Calculated properties

We ran HSE06 ΔSCF on r2SCAN+rVV10 geometries on an S atom (in C8H21HfN2S; bonded to H and Hf; accepting an H bond from O) of the adsorbed product of the step O-Hf(NEt2)3* + H2S → O-Hf(NEt2)2(SH)* + HNEt2 (earlier: Hf(NEt2)4 binds at O-H and loses NEt2 as HNEt2) on (101) face of alpha-cristobalite SiO<sub>2</sub> carrying 4.9 hydroxyls per square nanometre as single silanols (adsorption density 0.61 nm⁻²) (remark: its lab check passed, but had no case like this; the product may have lower forms) and found that its E<sub>B</sub>(S 2p3/2) (adsorbate-free surface E<sub>vac</sub> = 0, calibrated to one experimental line) is 167.49 eV.

When an S atom (bonded to H and C, and to Cu of the surface) of intact adsorbed EtSH on bare Cu<sub>2</sub>O(111) surface (adsorption density 0.81 nm⁻²) is calculated with r2SCAN ΔSCF on r2SCAN+rVV10 geometries (remark: its lab check passed, but had no case like this; another termination may be more stable; the surface is metastable, as it has a lower form; less sure, as electrons probably drifted into a level that the hole pulls down), the E<sub>B</sub>(S 2p3/2) (adsorbate-free surface E<sub>vac</sub> = 0, calibrated to one experimental line) is 169.39 eV.

When an S atom (bonded to H and C, and to Si of the surface) of intact adsorbed EtSH on clean silicon (111) surface with its 2×2 adatom–rest-atom reconstruction (adsorption density 0.65 nm⁻²) is calculated with HSE06 ΔSCF on r2SCAN+rVV10 geometries (remark: its lab check passed, but had no case like this; the real surface's full reconstruction is left out; at best metastable, as a reacted form is lower; less sure, as electrons probably drifted into a level that the hole pulls down), the E<sub>B</sub>(S 2p3/2) (adsorbate-free surface E<sub>vac</sub> = 0, calibrated to one experimental line) is 169.46 eV.

We ran PBEsol ΔSCF on r2SCAN+rVV10 geometries on an S atom (bonded to H and C, and to Zr of the surface; donating an H bond to O) of intact adsorbed BuSH on clean (-111) face of ZrO<sub>2</sub> in the monoclinic phase (adsorption density 0.75 nm⁻²) (remark: its lab check passed, but had no case like this; at best metastable, as a reacted form is lower) and found that its E<sub>B</sub>(S 2p3/2) (adsorbate-free surface E<sub>vac</sub> = 0, calibrated to one experimental line) is 168.32 eV.

When an S atom (bonded to 2 H, and to Hf of the surface; donating 2 H bonds to O) of intact adsorbed H2S on hydroxylated m-HfO<sub>2</sub>(001) at a bridging OH coverage of 7.6 nm⁻² (adsorption density 0.95 nm⁻²) is calculated with PBEsol ΔSCF on r2SCAN+rVV10 geometries (remark: its lab check passed, but had no case like this), the E<sub>B</sub>(S 2p3/2) (adsorbate-free surface E<sub>vac</sub> = 0, calibrated to one experimental line) is 168.72 eV.

When an S atom (bonded to H and C, and to Ni of the surface) of intact adsorbed BuSH on bare NiSi(010), in the setting Pnma, whose b is the shortest axis (coverage 0.89 per nm²) is calculated with PBEsol ΔSCF on r2SCAN+rVV10 geometries (remark: its lab check passed, but had no case like this; the thin slab distorts; the surface is metastable, as it has a lower form; at best metastable, as a reacted form is lower), the S 2p3/2 binding energy (referenced to the Fermi level, calibrated to one measured line) is 163.64 eV.

We ran PBEsol ΔSCF on HSE06 geometries on an added S atom (bonded to 3 Ga at 2.24 to 2.59 Å and 1 Zn at 2.27 Å; 2.6 Å into the amorphous InGaZnO4 from the interface) at an O vacancy with added S (charge 0; 2.6 Å into the amorphous InGaZnO4 from the interface) in a stack of bilayer of a-Al<sub>2</sub>O<sub>3</sub> on top of a-InGaZnO<sub>4</sub> (remark: atoms' shifts narrowly missed their lab check; one small model of the interface) and found that its S 2p3/2 core-level binding energy referenced to the a-InGaZnO<sub>4</sub> VBM (calibrated against one experimental line) is 160.41 eV.

We ran PBEsol ΔSCF on r2SCAN+rVV10 geometries on an S atom (bonded to O and Al of the surface) of adsorbed atomic S on clean α-Al<sub>2</sub>O<sub>3</sub>(0001) slab (adsorption density 0.73 nm⁻²) (remark: its lab check passed, but had no case like this; less sure, as electrons probably drifted into a level that the hole pulls down) and found that its E<sub>B</sub>(S 2p3/2) (adsorbate-free surface E<sub>vac</sub> = 0, calibrated to one experimental line) is 167.71 eV.

We ran r2SCAN ΔSCF on r2SCAN+rVV10 geometries on a surface S atom (bonded to Ge, and to Si of the adsorbate; 0.1 Å above the adsorbate-free surface's top heavy atom) beside the adsorbed product of the step S-H* + SiH3(NiPr2) → S-SiH3* + HNiPr2 on Ge(100)-(2×1), with one SH and one H on each dimer, and every SH on the same side of the row (coverage 0.78 per nm²) (remark: its lab check passed, but had no case like this; the product may have lower forms) and found that its E<sub>B</sub>(S 2p3/2) (adsorbate-free surface E<sub>vac</sub> = 0, calibrated to one experimental line) is 166.87 eV.